[rev-vdW-DF2] PbSe [Cmcm], sheet, 2 layers: average nearest-neighbour interatomic distance = 2.835 Å, vertical height h between the lowest and highest atoms = 8.843 Å, avg. interlayer spacing = 6.000 Å
[PBE+D3(BJ)] 2H-WSe2, neutral point defect F_i, 24-atom host supercell, Se-rich regime: defect formation energy = 0.1 eV
[revPBE] Pb4S3Se (10-10) surface [R-3m], d_slab = 6.2 Å (remark: doubtful: it includes the strain energy of another functional's geometry): surface energy γ = 0.4 J/m^2
[LAK] SnSi3C2Ge2 [R3m], neutral point defect O_i, 32-atom host supercell, chemical potentials taken from the elemental phases (remark: doubtful: it includes the strain energy of another functional's geometry): defect formation energy = -2.9 eV